* Si dangling bond (backed by three Si) with added OH near the interface of SiO2 on Si0.75Ge0.25(001) strained to Si, z = 0.8 Å into Si0.75Ge0.25, with z = 0 at interface 2: HSE06 hybrid DFT (remark: one site in one model; shallow levels aren't counted; a lower structure may be missing; its depth differs with its charge) stable charge across the gap of Si0.75Ge0.25 0.00 e
* an O vacancy near the interface of HfO2/SiO2 on Si0.75Ge0.25(001) strained to Si, 1.3 Å into the amorphous SiO2 from interface 1, the upper (001) face of Si0.75Ge0.25 against SiO2: HISS (remark: one site in one model; shallow levels aren't counted) stable charge across the gap of Si0.75Ge0.25 0.00 e